Calculated properties

Crystal  Case  Theory  β [degrees]  Cell volume divided by the number of cation sites [Å^3]
Hf0.5Zr0.5O2 in the monoclinic P21/c phase, Gd substituting on 12.5% of cation sites and F on 6.25% of anion sites  relaxed lattice parameters and positions (zero stress), one Hf14Zr14Gd4O60F4 SQS, no configurational averaging  r²SCAN+rVV10  99.0  35.73
calcium-doped Hf0.25Zr0.75O2, monoclinic P21/c polymorph, 6.25% cation-site substitution, 3.12% of O sites vacant as compensation  relaxed lattice parameters and positions (zero stress), one Zr23Hf7Ca2O62 SQS, no configurational averaging  r²SCAN+rVV10  99.1  35.14
monoclinic HfO2 (P21/c) alloyed with Sc and P at 3.12% and 3.12% of the metal sites, respectively  relaxed lattice parameters and positions (zero stress), one Hf30ScPO64 SQS, no configurational averaging  r²SCAN+rVV10  99.1  34.54
Hf0.5Zr0.5O2 in the monoclinic P21/c phase, Al substituting on 6.25% of cation sites and Cl on 3.12% of anion sites  relaxed lattice parameters and positions (zero stress), one Hf15Zr15Al2O62Cl2 SQS, no configurational averaging  r²SCAN+rVV10  98.9  35.07